Simulation summary

Crystal, Space group, Functional, Remark, Result
Cr₃N₂, "R-3c, No. 167", r2SCAN, -, magnetization 0.50 T; spin polarization of the density of states at the Fermi level 66 %
Mg₅Ag₄In, "P4/mmm, No. 123", r2SCAN, "metallic, and in good metals electrons carry most of the heat", K/μ 2.69; longitudinal speed of sound 4.02 km s⁻¹; transverse elastic wave velocity vt 2.00 km s⁻¹; mean sound speed 2.25 km s⁻¹; ΘD 251 K; minimum lattice thermal conductivity κ_min 0.63 W m-1 K-1
MnPd4Ag, Pmmm, r2SCAN, -, DOS at EF 0.39 per eV per atom
Fe₅Rh₄Ir, "P4/mmm, No. 123", r2SCAN, -, calculated bandgap energy 0.00 eV